First-principles data

With r2SCAN+rVV10, we obtain for wurtzite Zn0.67Mg0.33O with In on 8.33% of the cation sites and compensating vacancies on 4.17% of the cation sites (stress-free, one quasi-random Zn26Mg16In4O48 cell, uniform polarization reversal through the layered hexagonal structure) a V‡ per cation site of 23.20 Å^3, a (c/a)_TS of 1.361 and a computed Eg (at the transition state) of 1.82 eV.

Calculations on the antipolar Pbca phase of Hf0.5Zr0.5O2 with Ba substituted on 3.12% of the cation sites and 1.56% of the O sites vacant for charge compensation (clamped to the polar phase's (001) plane at +3% biaxial strain, in its own lowest orientation, one quasi-random Zr16Hf15BaO63 cell) with r2SCAN+rVV10 yield a cell volume divided by the number of cation sites of 34.60 Å^3 and a σin-plane, mean (+ tensile, − compressive) of 9.4 GPa.

Calculations on strontium-doped Hf0.25Zr0.75O2 in the polar Pca2_1 phase, Sr on 6.25% of cation sites with compensating V_O on 3.12% of O sites (stress-free, one quasi-random Zr23Hf7Sr2O62 cell, uniform polarization reversal with oxygen crossing the cation planes, through Pbcm) with r2SCAN+rVV10 yield a V‡ per cation site of 33.65 Å^3 and a computed Eg (at the transition state) of 3.83 eV.

With r2SCAN+rVV10, we obtain for the polar o-phase of ZrO2 (Pca2₁) ((101) film at -3% biaxial strain, uniform polarization reversal with oxygen crossing the cation planes, through Pbcm) a V‡ per cation site of 32.18 Å^3 and a computed Eg (at the transition state) of 4.51 eV.